First-principles data

r²SCAN gives a La-for-Si substitution in NiSi (Pnma, No. 62) a Bader charge on La of 1.23 e, a magnetic moment on the La atom of 0 μ_B, a relaxation volume ΔV_rel of 20.8 Å³, a minimum La-Ni distance of 2.55 Å and a minimum La-Si distance of 2.91 Å.